compound & symmetry & system & functional & result \\
\hline
zinc vanadium oxide ZnVO$_3$ & Cmcm, orthorhombic & (010) facet, film 20.3 angstroms in thickness & HSEsol & theoretical VBM–CBM gap 3.1 eV \\
gamma-AlTi & - & Ta-on-Ti substitution (TaTi), 1 of 16 replaced & PET-MAD-S 1.6 (machine-learned potential) & substitution energy E$_{sub}$ 0.4 eV \\